First-principles data

| Compound | Space group | System | Method | Remark | Result |
|---|---|---|---|---|---|
| NaH4AsO5 | P21/m | tin replacing arsenic, 1 of 4 replaced | DD-RSH-CAM | doubtful | calculated largest gap near E_F 7.320 eV |
| Sn2Si3 | I-4m2 | neutral Sn-on-Si antisite (site 1 of 3), 30-atom cell | HSE06 | - | calculated largest gap near E_F 0.526 eV; calculated occupied-unoccupied gap 0.526 eV |
| HgCu2SiS2Se2 | C2 | - | mTASK | - | calculated largest gap near E_F 0.816 eV; calculated occupied-unoccupied gap 0.816 eV |
| Si2CN4 | Aea2 | manganese replacing silicon, 25% Mn doping | LDA | doubtful | calculated largest gap near E_F 1.757 eV |